Simulation summary

Compound; System; Method; Remark; Result
W/W(2 ML)/Mo(110) (single adatom, pseudomorphic film); -; transition-state theory on RPBE with r²SCAN+rVV10's prefactor; "not checked against measurements; the added element's arrangement is assumed"; "k_hop per path along the easiest direction (T = 25 °C) 0.00087 s⁻¹; k_hop per path along the easiest direction (T = 100 °C) 1.0 s⁻¹; k_hop per path along the easiest direction (T = 250 °C) 3200 s⁻¹; k_hop per path along the easiest direction (T = 400 °C) 280000 s⁻¹"
isolated system of one neutral calcium atom and one neutral silver atom; lowest electronic state found, classical scattering by the repulsive part of the potential, by centre-of-mass energy; scalar-relativistic LDA; not checked against measurements; "momentum-transfer cross section at 100 eV 4.02 Å²; momentum-transfer cross section at 300 eV 2.47 Å²; momentum-transfer cross section at 1000 eV 1.36 Å²; momentum-transfer cross section at 3000 eV 0.680 Å²"